First-principles data

Crystal  Space group  Case  Method  Remark  Result
InGaO3 II  -  -  r2SCAN+D4  -  min. optical phonon freq. at Γ (imag. as negative) 87.27 cm⁻¹; relative permittivity εr (electronic contribution, averaged over directions) 4.071; isotropically averaged refractive index n(λ → ∞) 2.018; optical birefringence (extraordinary minus ordinary) -0.016
BaAgAsO4  Cmcm  -  PET-OMat-S (machine-learned potential)  -  min. optical phonon freq. at Γ (imag. as negative) 19.54 cm⁻¹
indium selenide InSe  C2/m  (100)-plane biaxial strain: -0.75%  r2SCAN+D3(BJ)  doubtful: it relaxed to a cell whose proportions differ from the given one's by over 8%  min. optical phonon freq. at Γ (imag. as negative) 61.24 cm⁻¹
Zn3NCl2I  Pm  -  r2SCAN meta-GGA  -  min. optical phonon freq. at Γ (imag. as negative) 58.28 cm⁻¹; relative permittivity εr (electronic contribution, averaged over directions) 4.188; isotropically averaged refractive index n(λ → ∞) 2.046